Computed values

Compound; Case; Method; Remark; Apparent activation energy relative to the separated reactants [eV]; Activation energy Ea referenced to the adsorbed state [eV]
a-Si₃N₄ with an areal density of 4.3 per nm² for NH₂ and 4.3 per nm² for NH; "reaction N-[C3H7Cl2Si]* + HfCp(NMe2)3 → N-Hf(C5H5)(NMe2)2* + [C3H7Cl2Si]NMe2 (HfCp(NMe2)3 = (cyclopentadienyl)tris(dimethylamido)hafnium) at a full inhibitor layer of trichloro(propyl)silane (bound by Si(nPr)Cl3 + H* → SiC3H7Cl2* + HCl; 2.6 per nm²), less one molecule per cell,, surface cell area 1.16 nm²"; ωB97M-V//r2SCAN+rVV10; "not checked against measurements; from a constrained structure, not a true saddle; its edge-sharing tetrahedra may be unusually reactive; one patch of a glass that a learned potential made; the slab has a lower form"; 2.70; 3.53